Computed values

Task: estimate the HSE06 result for ZrSnPt2Se8 (C2/m) (remark: doubtful: it includes the strain energy of another functional's geometry).
Answer: total energy with respect to the P2/m-ordered phase -18.62 meV atom⁻¹

Q: What does PBEsol give for Sr2In2Se5 (Ima2)?
A: The mh* (harmonic average over directions) is 0.391 m₀.

Task: estimate the PBEsol0 result for Cd₅MgS₄Te₂ (P3m1, #156).
Answer: computed minimum vertical band gap 1.360 eV

Task: estimate the PBEsol result for Ga₂InP₂Sb (Imm2, #44) (+1.5% biaxial strain in the (010) plane).
Answer: near-Fermi-level density of states (DOS, window half-width ≈ 0.2 eV) 0.019 states/eV per atom, E_strain 4.278 meV atom⁻¹ and mean biaxial stress (tension positive) 1.939 GPa

Q: What does LDA give for HfSSe (P2, #3)?
A: The shear modulus (VRH average) is 9.58 GPa, the Young's modulus E in the Hill approximation is 25.51 GPa and the Poisson's ratio from the Hill-averaged bulk and shear moduli is 0.332.

Q: What does PET-OMat-S (machine-learned potential) give for Gd₃In₃Si (Imm2, #44)?
A: The bulk modulus is 54 GPa.

Q: What does PET-OMat-S (machine-learned potential) give for Al₄HfPd₅ (P4/mmm, #123)?
A: The V/N is 15 Å³/atom.

Q: What does PBEsol give for Al₅Co₂Ti (I4/mmm, #139)?
A: The near-Fermi-level density of states (DOS, window half-width ≈ 0.2 eV) is 0.518 states/eV per atom, the shear modulus (VRH average) is 95.89 GPa, the Young's modulus E in the Hill approximation is 233.0 GPa, the elastic modulus C11 is 252.6 GPa, the elastic modulus C12 is 75.82 GPa and the elastic modulus C13 is 89.57 GPa.

Q: What does HSE06 give for Mn₃PdPt₂ (P3m1, #156) (spins ferromagnetic)?
A: The computed band gap is 0.0 eV.

Task: estimate the PBEsol result for CIn₂Zr₂ (R3̄m, #166).
Answer: heat of formation -0.6 eV atom⁻¹

Q: What does vdW-DF-cx give for Bi₄SSe₃Te₂ (R3m, #160) (remark: doubtful: it includes the strain energy of another functional's geometry)?
A: The heat of formation is -0.4 eV atom⁻¹.

Task: estimate the HSE06 result for PbHgZnSe3 (P3m1).
Answer: calculated density 6.490 g/cm3, mean distance to the closest neighbouring atom 2.640 Å, cell parameter a 4.258 Å, unit cell dimension c 11.57 Å and mean bond length between the Hg site and its 4 nearest neighbours 2.648 Å

Q: What does LDA give for Cl₂PtS (P1̄, #2) (-1.2% biaxial strain in the (100) plane)?
A: The computed band gap is 1.7 eV.

Task: estimate the HSE06 result for La₂LiO₆Ru (P2₁/c, #14) (-2.4% biaxial strain in the (001) plane).
Answer: net spin moment 0.3 μB/atom

Q: What does PBEsol give for CoFePt (P6₃/mmc, #194) (at 3 GPa)?
A: The net spin moment is 1.6 μB/atom.

Q: What does PBEsol give for AuBiCs₂ (Cmcm, #63)?
A: The bulk modulus is 12 GPa.